First-principles data

## PbCl2-type thorium(IV) sulfide, (001) surface, film thickness 17.1 Å
r²SCAN+D3(BJ) results
remark: doubtful: it includes the strain energy of another functional's geometry
surface energy γ: 0.9 J/m2